Calculated properties

According to r2SCAN+rVV10, a short-circuited CoSi2(001)/HfO2(001)/CoSi2(001) capacitor with a ferroelectric Pca2_1 film and Si-terminated electrodes (8 cation planes thick, fluorite-type CoSi2 strained to fit the film, abrupt single-domain model, polarization counted from cubic fluorite, at the interface that the polarization points away from) (remark: not checked against measurements; the electrode is strained by up to 5.6%) has a surface density of contacts between the film's O and the electrode's Si of 7.6 per nm², a d_min(O_film–Si_electrode) of 1.68 Å, a mean interfacial bond length between film O and electrode Si of 1.68 Å, a surface density of contacts between the film's Hf and the electrode's Si of 22.9 per nm², a d_min(Hf_film–Si_electrode) of 3.14 Å and a mean interfacial bond length between film Hf and electrode Si of 3.30 Å.